First-principles data

Calculations on ordered CuIn₀.₇₅Ga₀.₂₅O₂ (P2/m) with DD-RSH-CAM yield a calculated largest spacing between adjacent energy levels near the Fermi level of 2.580 eV and a calculated energy gap between occupied and unoccupied states of 2.580 eV.